formula, space group, system, method, remark, oxygen-17 quadrupole coupling constant (QCC) [MHz]
HfZrO4, Pc, "interstitial O, polar orthorhombic phase, Hf and Zr in alternate (001) planes, charge +1, spin 1/2, about C1 symmetry, nucleus: O with 1 O at 1.31 Å, 1 Hf at 2.14 Å and 1 Zr at 2.21 Å, part of the defect and with the most spin", DD-PBE0 on HSE06 geometries, "this charge is never the stable one; the sign means little, as η is near 1", -12.9